reduced-density amorphous InGaZnO4 (ρ = 4.75 g cm⁻³), O atom (bonded to 1 In, 1 Ga and 1 Zn; to 1 Ga and 2 Zn without the defect; 2.65 Å from the defect) at an O vacancy (charge 0; the missing O was bonded to 2 In and 1 Ga; nearest metals In at 1.5 Å, Ga at 1.9 Å, Zn at 3.0 Å, In at 3.1 Å and Ga at 3.4 Å)
functional: r²SCAN
remark: not checked against measurements; a learned potential made the glass; includes a lasting rearrangement of the glass; with the core hole its sign may differ
initial-state O 1s core-level binding energy shift relative to the O average in the defect-free film: -0.37 eV
initial-state O 1s core-level binding energy shift relative to the same atom in the defect-free structure: -0.72 eV